Task: estimate the r2SCAN result for Ti substituting for Al at the coincidence interface of RuAl(110) with Ti-terminated TiN(111) (most stable site, one solute atom per 1.64 nm², matched at 13:21 surface cells, rotated by 11.3°, TiN strained by 1.7% and -1.2%) (remark: an idealized interface, with no sites tried inside the TiN).
Answer: closest Ti-Ru separation at the solute atom 2.58 Å, closest Ti-Al separation at the solute atom 2.91 Å, Bader charge on the Ti solute atom 1.49 e and Ti solute Voronoi volume 14.0 Å^3